Simulation summary

Within transition-state theory on ωB97M-V//PBE0-D3(BJ), the gas-phase reaction Ta(OMe)5 + H2S → Ta(OMe)4(SH) + MeOH (remark: not checked against measurements; the saddle lies below the separated products; the barrier from the reactants' complex may be much higher) is found to have a log10 of the effective first-order rate constant in s⁻¹ for 100 Pa of coreactant at 200 °C of 0.6, a log10 of the effective first-order rate constant in s⁻¹ for 100 Pa of coreactant at 300 °C of 0.8 and a log10 of the effective first-order rate constant in s⁻¹ for 100 Pa of coreactant at 400 °C of 1.0.
Within transition-state theory on CCSD(T)//PBE0-D3(BJ), the gas-phase reaction P(OiPr)3 + NH3 → P(NH2)(OiPr)2 + iPrOH (remark: not checked against measurements; the barrier from the reactants' complex may be much higher) is found to have a log10 of the effective first-order rate constant in s⁻¹ for 100 Pa of coreactant at 200 °C of -22.5, a log10 of the effective first-order rate constant in s⁻¹ for 100 Pa of coreactant at 300 °C of -18.2 and a log10 of the effective first-order rate constant in s⁻¹ for 100 Pa of coreactant at 400 °C of -15.2.
the gas-phase reaction Rh(tfac)3 + H2 → RhH(tfac)2 + Htfac (tfac: trifluoroacetylacetonato) was studied in transition-state theory on ωB97M(2)//PBE0-D3(BJ) (remark: not checked against measurements; oxidative addition wasn't searched), where its log10 of the effective first-order rate constant in s⁻¹ for 100 Pa of coreactant at 200 °C equals -13.1, its log10 of the effective first-order rate constant in s⁻¹ for 100 Pa of coreactant at 300 °C equals -10.0 and its log10 of the effective first-order rate constant in s⁻¹ for 100 Pa of coreactant at 400 °C equals -7.8.
the gas-phase reaction Mg(OEt)2 + NH3 → Mg(NH2)(OEt) + EtOH was studied in transition-state theory on ωB97M-V//PBE0-D3(BJ) (remark: not checked against measurements; the saddle lies below the separated products; the reactants first form a complex; the barrier from the reactants' complex may be much higher), where its log10 of the effective first-order rate constant in s⁻¹ for 100 Pa of coreactant at 200 °C equals 2.3, its log10 of the effective first-order rate constant in s⁻¹ for 100 Pa of coreactant at 300 °C equals 3.4 and its log10 of the effective first-order rate constant in s⁻¹ for 100 Pa of coreactant at 400 °C equals 4.2.
Within transition-state theory on ωB97M(2)//PBE0-D3(BJ), the gas-phase reaction SiMe2Cl2 + NH3 → SiMeCl2(NH2) + CH4 (remark: not checked against measurements; the barrier from the reactants' complex may be much higher) is found to have a log10 of the effective first-order rate constant in s⁻¹ for 100 Pa of coreactant at 200 °C of -20.4, a log10 of the effective first-order rate constant in s⁻¹ for 100 Pa of coreactant at 300 °C of -16.4 and a log10 of the effective first-order rate constant in s⁻¹ for 100 Pa of coreactant at 400 °C of -13.5.
the gas-phase reaction TaBr5 + HF → TaFBr4 + HBr was studied in transition-state theory on PBE0-D3(BJ) (remark: not checked against measurements; the reactants first form a complex; the barrier from the reactants' complex may be much higher), where its log10 of the effective first-order rate constant in s⁻¹ for 100 Pa of coreactant at 200 °C equals 2.6, its log10 of the effective first-order rate constant in s⁻¹ for 100 Pa of coreactant at 300 °C equals 2.7 and its log10 of the effective first-order rate constant in s⁻¹ for 100 Pa of coreactant at 400 °C equals 2.7.
the gas-phase reaction NiI2 + NH3 → NiI(NH2) + HI was studied in transition-state theory on r2SCAN-D4//PBE0-D3(BJ) (remark: not checked against measurements; the saddle lies below the separated products; the barrier from the reactants' complex may be much higher), where its log10 of the effective first-order rate constant in s⁻¹ for 100 Pa of coreactant at 200 °C equals -5.1, its log10 of the effective first-order rate constant in s⁻¹ for 100 Pa of coreactant at 300 °C equals -3.4 and its log10 of the effective first-order rate constant in s⁻¹ for 100 Pa of coreactant at 400 °C equals -2.1.
the gas-phase reaction AlMe2Cl + NH3 → AlMeCl(NH2) + CH4 was studied in transition-state theory on CCSD(T)//PBE0-D3(BJ) (remark: not checked against measurements; the barrier from the reactants' complex may be much higher), where its log10 of the effective first-order rate constant in s⁻¹ for 100 Pa of coreactant at 200 °C equals -0.2, its log10 of the effective first-order rate constant in s⁻¹ for 100 Pa of coreactant at 300 °C equals 0.3 and its log10 of the effective first-order rate constant in s⁻¹ for 100 Pa of coreactant at 400 °C equals 0.7.
the gas-phase reaction SiF4 + H2O → SiF3(OH) + HF was studied in transition-state theory on ωB97M(2)//PBE0-D3(BJ) (remark: not checked against measurements; the barrier from the reactants' complex may be much higher), where its log10 of the effective first-order rate constant in s⁻¹ for 100 Pa of coreactant at 200 °C equals -8.2, its log10 of the effective first-order rate constant in s⁻¹ for 100 Pa of coreactant at 300 °C equals -6.2 and its log10 of the effective first-order rate constant in s⁻¹ for 100 Pa of coreactant at 400 °C equals -4.8.
the gas-phase reaction SiMe(NMe2)3 + H2O → SiMe(NMe2)2(OH) + HNMe2 was studied in transition-state theory on ωB97M(2)//PBE0-D3(BJ) (remark: not checked against measurements; the barrier from the reactants' complex may be much higher), where its log10 of the effective first-order rate constant in s⁻¹ for 100 Pa of coreactant at 200 °C equals -8.9, its log10 of the effective first-order rate constant in s⁻¹ for 100 Pa of coreactant at 300 °C equals -7.0 and its log10 of the effective first-order rate constant in s⁻¹ for 100 Pa of coreactant at 400 °C equals -5.7.
the gas-phase reaction Ti(NMe2)4 + NH3 → Ti(NH2)(NMe2)3 + HNMe2 was studied in transition-state theory on ωB97M-V//PBE0-D3(BJ) (remark: not checked against measurements; the barrier from the reactants' complex may be much higher), where its log10 of the effective first-order rate constant in s⁻¹ for 100 Pa of coreactant at 200 °C equals -4.2, its log10 of the effective first-order rate constant in s⁻¹ for 100 Pa of coreactant at 300 °C equals -3.0 and its log10 of the effective first-order rate constant in s⁻¹ for 100 Pa of coreactant at 400 °C equals -2.1.
the gas-phase reaction SiH3Me + H2O → SiH2Me(OH) + H2 was studied in transition-state theory on ωB97M(2)//PBE0-D3(BJ) (remark: not checked against measurements; the barrier from the reactants' complex may be much higher), where its log10 of the effective first-order rate constant in s⁻¹ for 100 Pa of coreactant at 200 °C equals -14.2, its log10 of the effective first-order rate constant in s⁻¹ for 100 Pa of coreactant at 300 °C equals -11.2 and its log10 of the effective first-order rate constant in s⁻¹ for 100 Pa of coreactant at 400 °C equals -9.0.
the gas-phase reaction Rh(iPr-amd)(chd) + H2 → RhH(chd) + HiPr-amd (chd: 1,3-cyclohexadiene, iPr-amd: N,N'-diisopropylacetamidinato) was studied in transition-state theory on ωB97M(2)//PBE0-D3(BJ) (remark: not checked against measurements; the saddle lies below the separated products; oxidative addition wasn't searched), where its log10 of the effective first-order rate constant in s⁻¹ for 100 Pa of coreactant at 200 °C equals -7.7, its log10 of the effective first-order rate constant in s⁻¹ for 100 Pa of coreactant at 300 °C equals -4.4 and its log10 of the effective first-order rate constant in s⁻¹ for 100 Pa of coreactant at 400 °C equals -2.1.
Within transition-state theory on ωB97M-V//PBE0-D3(BJ), the gas-phase reaction RuCpEt(CO)2 + HF → RuEtF(CO)2 + CpH (remark: not checked against measurements; the saddle lies below the separated products; the barrier from the reactants' complex may be much higher) is found to have a log10 of the effective first-order rate constant in s⁻¹ for 100 Pa of coreactant at 200 °C of -9.6, a log10 of the effective first-order rate constant in s⁻¹ for 100 Pa of coreactant at 300 °C of -7.5 and a log10 of the effective first-order rate constant in s⁻¹ for 100 Pa of coreactant at 400 °C of -6.0.
Within transition-state theory on ωB97M-V//PBE0-D3(BJ), the gas-phase reaction SiH3(NsBu2) + NH3 → SiH2(NH2)(NsBu2) + H2 (remark: not checked against measurements; the barrier from the reactants' complex may be much higher) is found to have a log10 of the effective first-order rate constant in s⁻¹ for 100 Pa of coreactant at 200 °C of -15.4, a log10 of the effective first-order rate constant in s⁻¹ for 100 Pa of coreactant at 300 °C of -12.4 and a log10 of the effective first-order rate constant in s⁻¹ for 100 Pa of coreactant at 400 °C of -10.3.
the gas-phase reaction Ir(Me-amd)(CO)2 + NH3 → Ir(NH2)(CO)2 + HMe-amd (Me-amd: N,N'-dimethylacetamidinato) was studied in transition-state theory on CCSD(T)//PBE0-D3(BJ) (remark: not checked against measurements; the saddle lies below the separated products; the reactants first form a complex; the barrier from the reactants' complex may be much higher), where its log10 of the effective first-order rate constant in s⁻¹ for 100 Pa of coreactant at 200 °C equals -5.6, its log10 of the effective first-order rate constant in s⁻¹ for 100 Pa of coreactant at 300 °C equals -3.0 and its log10 of the effective first-order rate constant in s⁻¹ for 100 Pa of coreactant at 400 °C equals -1.2.